RbIn3C5 (Amm2)
functional: DFT-LDA
remark: doubtful
average DOS within approximately ±0.2 eV of the Fermi level: 0.295 states/eV per atom

ordered GaTe0.25Se0.75 (P3m1)
functional: r²SCAN+rVV10
calculated minimum direct band gap: 0.863 eV

Sb8Te9 (R-3m), on the lattice of Bi8Te9
functional: PBE+D3(BJ)
mean distance to the closest neighbouring atom: 3.066 angstrom
Sb-site bond distance averaged over the first neighbor shell: 3.104 angstrom

MgGeNAs (P3m1)
functional: DFT (PBEsol)
atomic volume: 17.9 Å3/atom

Cu2SbBr (P3m1)
functional: PBE+D3(BJ)
average DOS within approximately ±0.4 eV of the Fermi level: 0.413 states/eV per atom

Pb6SSe3Te2 (Pm), -1.5% strain applied along the [001] axis
functional: GFN1-xTB (tight binding)
strain energy: 0.749 meV/atom
uniaxial stress (+ tensile, − compressive): -0.669 GPa

PbTi2SnO6 (P4/mmm), under an applied pressure of 1.5 GPa
functional: DFT (PBE)
atomic volume: 12.3 Å3/atom

MgZn3Se4 (P3m1), +1.5% biaxial strain in the (0001) plane
functional: DFT (PBE)
atomic volume: 24.8 Å3/atom

In3GaTe2Se2 (F222)
functional: DFT (PBE)
calculated bandgap: 0.00 eV

ZnZrH6 (R-3m), under an applied pressure of 20 GPa
functional: DFT (PBE)
remark: doubtful
average DOS within approximately ±0.2 eV of the Fermi level: 0.047 states/eV per atom

In2BSb3 (Imm2)
functional: DFT (PBEsol)
transverse wave speed cT in a polycrystalline solid: 2.179 km/s
Debye temperature from elastic wave velocities: 237.9 K

AgCuAl3 (P2/m)
functional: DFT (PBEsol)
shortest center-to-vertex distance in the Al coordination polyhedron: 2.509 angstrom
distance from Al to its farthest first-shell neighbor: 3.009 angstrom

HfGeO4 (Cmmm)
functional: HSE06@PBE
calculated bandgap: 3.56 eV

K2NbCl3Br3 (R3m)
functional: DFT (PBE)
enthalpy of formation: -1.49 eV per atom

PtNiAl3 (P3m1), +0.8% strain applied along the [1-100] axis
functional: MACE-MPA-0 (machine-learned potential)
atomic volume: 15.2 Å3/atom

Sn2CGe (Pmm2), at 3 GPa
functional: DFT-LDA
average DOS within approximately ±0.2 eV of the Fermi level: 0.276 states/eV per atom
avg. Fermi velocity vF: 8.214 10⁵ m/s

Ca2LaRuO6 (R-3)
functional: DFT (PBEsol)
remark: not the ground state
isotropic shear modulus μ (Hill approximation): 56.21 GPa
VRH-averaged elastic modulus E: 147.0 GPa
second-order elastic constant C11: 235.6 GPa
second-order elastic constant C12: 111.3 GPa
second-order elastic constant C13: 73.80 GPa
second-order elastic constant C33: 180.4 GPa

zinc blende ZnS (F-43m), under biaxial strain of +2% in the (001) plane
functional: Stillinger-Weber (force field)
strain energy: 4.018 meV/atom
average in-plane stress (σxx + σyy)/2 (tensile > 0): 1.651 GPa

AgBa3N (P6_3/mmc)
functional: HSE06 hybrid DFT
calculated bandgap: 0.00 eV

Ge3Si3N8 (P-6), -3% biaxial strain in the (0001) plane
functional: DFT (PBEsol)
atomic volume: 10.8 Å3/atom

Au4InBi (R3), -3% strain applied along the [0001] axis
functional: DFT (PBEsol)
uniaxial stress (+ tensile, − compressive): -2.000 GPa

W6AlSiC4 (P-6m2)
functional: DFT (PBE)
atomic volume: 12.4 Å3/atom

WS2, two-dimensional (2D) nanosheet, using the WSe2 cell parameters
functional: PET-OMat-S (machine-learned potential)
lowest zone-center optical phonon frequency (negative if imaginary): 272.7 1/cm

gamma′-Fe4C (Pm-3m)
functional: WC
D(EF): 1.155 states/eV per atom
spin polarization ratio near the Fermi energy: -80.97 %
maximum local spin moment: 2.795 Bohr magnetons